compound & system & method & remark & result \\
\hline
amorphous SiO₂ slab with an areal density of 4.1 OH per nm² & etch step (*O)SiF3 + HF(g) → *OH + SiF4(g) (HF breaking the last Si-O back bond, with a neighbouring group of the surface as the proton's relay; once the site has reacted with 2 HF), reactant-state bonds at one Si centre: r(Si–F) = 1.56/1.57/1.57 Å, r(Si–O) = 1.60 Å, cell area = 1.45 nm² & HSE06-D3(BJ)//r²SCAN+rVV10 & r2SCAN+rVV10 missed its lab check on barriers; a lower path may exist; one patch of a glass that a learned potential made; one site of one small amorphous model; the surface is metastable, as it has a lower form & Ea from the adsorbed state 0.86 eV; transition-state energy relative to the separated reactants 0.28 eV; ETS − E_products(ads) 0.72 eV \\
Ru(0001) with one hcp-bound O atom per four top-layer Ru atoms (2×2 periodicity) & O atom (bonded to H and C; donating an H bond to O) of intact adsorbed EtCOOH, θ = 0.99 nm⁻² & RPBE ΔSCF on r²SCAN+rVV10 geometries & not checked against measurements & core-level O 1s binding-energy shift (relative to O bonded to H and C in gaseous EtCOOH, after adding the adsorbate-free surface's work function) -1.64 eV \\
amorphous In-Ga-Zn oxide (In:Ga:Zn = 2:1:2) & O atom (bonded to 1 In and 3 Ga; 2.77 Å from the defect) at an O vacancy holding two H (charge +2; as one H on metal and a hydroxyl; the missing O was bonded to 2 In, 1 Ga and 1 Zn; nearest metals Zn at 1.9 Å, In at 2.2 Å, Ga at 2.4 Å, In at 2.6 Å and Zn at 3.2 Å) & r2SCAN & not checked against measurements; a learned potential made the glass; without the cell's charged background, about 0.2 eV higher per unit of positive charge; with the core hole its sign may differ & initial-state O 1s core-level shift (CLS) from the mean O binding energy in the defect-free film 0.42 eV; ΔEB(O 1s, initial state) with respect to the same site in the defect-free cell 0.03 eV \\
N_O defect in melt-quenched amorphous InGaZnO₄ (quench rate: 270 K/ps) & O site, original bond lengths Ga–O 1.83 Å, Zn–O 2.02 Å, In–O 2.14 and 2.21 Å, EF at the CBM, referenced to ½N₂ and ½O₂ & HSE06 & a learned potential made the glass; not checked against measurements, and a related check on crystals missed; a single hole may be bound too weakly; one site in one model & energy required to form the defect in charge state 0 5.07 eV \\
unsupported 5-cation-layer (111) slab cleaved from ferroelectric o-HfO₂ (Pca21) & bulk P along [001], H₂O surface density of 2 per 45 Å² on each of the two faces & PBEsol on r²SCAN+rVV10 geometries & not checked against measurements; includes the effect of the field from its faces' net charge & surface excess energy per unit area relative to the parent crystal and gaseous H₂O at 0 K, averaged over both sides 0.432 J/m^2; E − E_ref (ref.: bulk monoclinic P21/c with isolated H₂O at 0 K) 181.0 meV per cation \\
gas-phase reaction P(NMe2)3 → PH(NMe2)2 + MeN=CH2 & - & ωB97M-V//PBE0-D3(BJ) & not checked against measurements & ΔH‡ (298 K), one step 273.1 kJ mol⁻¹; Δ‡G (one step, 298 K, 1 bar) 272 kJ mol⁻¹; Δ‡G (one step, 500 K, 1 bar) 270 kJ mol⁻¹; Δ‡G (one step, 700 K, 1 bar) 269 kJ mol⁻¹ \\
diamond cubic Si & Zn–vacancy complex (ZnSi–VSi), charge -1, spin 1/2, about Cs symmetry, nucleus: Zn with 6 Si at 2.72 to 2.78 Å, part of the defect, 2.78 Å from the atom with the most spin & HSE06 & the isotropic part lacks core polarization & ⁶⁷Zn HFC tensor eigenvalue of least magnitude -42.1 MHz; intermediate-magnitude principal value of the ⁶⁷Zn hyperfine tensor -46.3 MHz; ⁶⁷Zn HFC tensor eigenvalue of greatest magnitude -48.4 MHz \\
In-Ga-Zn oxide (amorphous, 1:2:1 metal atomic ratio) & Zn atom (neighbours O at 1.99, 2.02, 2.07, 2.10 and 2.21 Å; nearest metal Ga at 2.88 Å; 4.77 Å from the defect) at an O vacancy (charge +1; the missing O was bonded to 1 In, 1 Ga and 1 Zn; nearest metals Ga at 1.9 Å, Zn at 2.0 Å, In at 2.9 Å, Ga at 3.1 Å and Ga at 3.2 Å) & r2SCAN & not checked against measurements; a learned potential made the glass; the isotropic part lacks core polarization; this form is never the stable one in HSE06 & isotropic HFCC of ⁶⁷Zn 6.5 MHz; ⁶⁷Zn hyperfine tensor eigenvalue closest to zero 5.7 MHz; intermediate-magnitude principal value of the ⁶⁷Zn hyperfine tensor 5.9 MHz; ⁶⁷Zn hyperfine coupling Azz (largest-magnitude principal value) 7.8 MHz \\
H at the Σ3 (111)[1-10] symmetric tilt grain boundary in bcc Mo & interstitial, 1.45 solute atoms/nm² & PBEsol + Landauer transport & the same calculation in r2SCAN missed its lab check on pure metals' clean boundaries & ΔRA relative to the clean boundary 0.053 fΩ m²; specific resistance 0.823 fΩ m²; mean electron reflectivity 50.8 %; area-normalised Landauer conductance, G/A 0.6165 ×10¹⁵ S/m² \\
the gas-phase dissociation GeMe3(CH2tBu)⁺ → GeMe3⁺ + CH2tBu & - & ωB97M-V//ωB97X-D3(BJ) & not checked against measurements & energy of dissociation at 0 K 1.12 eV \\
reaction AlH2(acac)* → AlH(acac)* + H* on Al/Ni-terminated NiAl(110) & acac: acetylacetonate & rev-vdW-DF2 & this method missed its lab check & forward activation barrier from the adsorbed reactant 0.03 eV; transition-state energy relative to the gas-phase reactant -1.90 eV \\
NF₂⁻ formation by electron impact on gas-phase N₂F₄ (ion-pair channel, with NF₂⁺ as co-product) & parent molecule: tetrafluorohydrazine & CCSD(T)//ωB97X-D3(BJ) & not checked against measurements & thermochemical onset at 0 K 11.34 eV \\